Calculated properties

tetragonal RuCr4 (space group I4/m), (001)-plane biaxial strain: +1% / HSE / theoretical band gap 0.00 eV
cubic BiAuCa2 (space group Fm-3m) / r²SCAN / bulk modulus K 46 GPa
L12 Ni3Co (space group Pm-3m) / HISS / volume per atom 11.1 A^3/atom
B4N3As (space group P3m1), +2.4% biaxial strain in the (0001) plane / r²SCAN / volume per atom 7.9 A^3/atom
orthorhombic Zn3MgSSe3 (space group Pmm2) / GGA-PBEsol (remark: without LO-TO splitting) / top zone-centre optical mode 308 cm-1
hexagonal Hf4AsN2S (space group P-6m2), lattice fixed to that of Hf4AuN2S / GGA-PBEsol / resistivity ρ at 300 K 34.8 μΩ-cm
orthorhombic Cd3Be2Se2Te3 (space group Imm2), under 2 GPa pressure / r²SCAN / unit cell dimension a 4.131 Å / b 4.164 Å / c 30.68 Å / density ρ 5.638 g/cm3 / mean NN distance 2.528 Å / average nearest-neighbor distance at the 4-coordinate Be site 2.433 Å
Mn3PtN (space group P-4m2) / r²SCAN / θD from the mean sound velocity 397.3 K
rhombohedral InB4P3As2 (space group R3m), under 6 GPa pressure / HSE / volume per atom 14.0 A^3/atom
orthorhombic Zn3Si (space group Pmm2), lattice fixed to that of Cu3Si / mBEEF / theoretical band gap 0.00 eV
Sc2MnNi2Sn (space group P-3m1) / r²SCAN / volume per atom 16.4 A^3/atom
monoclinic Nb2CaO6 (space group C2/m) / PET-OMAD-S (machine-learned potential) / bulk modulus K 96 GPa